## tetragonal WGeSi (I4mm, #107), (1 0 0) surface, 8.2 Å thick film
WC results
remark: doubtful: it includes the strain energy of another functional's geometry
surface energy σ: 2.52 J m-2

## trigonal GeSi3C3Sn (P3m1, #156), (11-20) surface, 5.0 Å thick film
revPBE results
remark: doubtful: it includes the strain energy of another functional's geometry
surface energy σ: 0.96 J m-2

## cubic LiI (lithium iodide) (Fm-3m, #225), (1 1 0) surface, 8.5 Å thick film
PBEsol+D3(BJ) results
surface energy σ: 0.44 J m-2

## theta-Ga2Cu (P4/mmm, #123), (0 0 1) surface, 11.5 Å thick film
PET-OMat-S (machine-learned potential) results
surface energy σ: 0.77 J m-2

## cubic gallium antimonide, (1 1 0) surface, 17.6 Å thick film
PBE results
surface energy σ: 0.46 J m-2

## trigonal Zn3SnMg2S3Se3 (P31m, #157), (10-10) surface, 12.1 Å thick film
r2SCAN results
remark: doubtful: it includes the strain energy of another functional's geometry
surface energy σ: 0.31 J m-2

## hexagonal NaBi3 intermetallic (P63/mmc, #194), (0001) surface, 8.4 Å thick film
PBEsol results
surface energy σ: 0.28 J m-2

## rhombohedral ZnCuSTe (R3m, #160), (11-20) surface, 5.7 Å thick film
r2SCAN results
surface energy σ: 0.51 J m-2

## orthorhombic palladium nickel germanide PdNiGe2 (Pmc21, #26), (0 1 0) surface, 18.0 Å thick film
r2SCAN results
surface energy σ: 1.56 J m-2

## wurtzite GaP (P63mc), (11-20) surface, 9.7 Å film
SevenNet-l3i5 (machine-learned potential) results
surface energy σ: 0.62 J m-2
experiment: GaP (zinc-blende, F-43m): surface energy = 1.9 J/m² ((110) face)

## orthorhombic cesium rubidium platinum sulfide CsRbPt3S4 (Fmm2, #42), (1 1 0) surface, 11.0 Å thick film
PBEsol results
surface energy σ: 0.89 J m-2

## hexagonal YSi2 (yttrium disilicide) (P6/mmm, #191), (11-20) surface, 8.1 Å thick film
PBE results
remark: doubtful: it includes the strain energy of another functional's geometry
surface energy σ: 0.57 J m-2

## Sr2HfSnO6 (I4/m), (100) surface, 11.5 Å film
PBEsol results
remark: doubtful: it includes the strain energy of another functional's geometry
surface energy σ: 1.33 J m-2

## BaSeO4 (Pnma), (100) surface, 13.7 Å film
PBE results
surface energy σ: 0.44 J m-2

## strontiofluorite (strontium fluoride), (1 1 0) surface, 8.2 Å thick film
r2SCAN results
surface energy σ: 0.64 J m-2
experiment: SrF2 (fluorite, Fm-3m): surface energy = 0.356 J/m² (controlled cleavage)

## cubic MoO2 (molybdenum dioxide) (Fd-3m, #227), (0 0 1) surface, 6.1 Å thick film
LDA+U results
remark: doubtful: it includes the strain energy of another functional's geometry
surface energy σ: 0.47 J m-2